Computed values

Crystal  Case  Theory  Remark  C_Q(¹¹⁵In) [MHz]
non-crystalline InGaZnO4  In atom (bonded to 5 O; 2.57 Å from the defect) at interstitial H (charge +1; as a hydroxyl; nearest metals In at 2.6 Å, Ga at 2.7 Å, Zn at 2.7 Å, Zn at 2.8 Å and Ga at 3.0 Å)  LAK on r2SCAN geometries  such values missed their lab check, which had only other elements; a learned potential made the glass  -234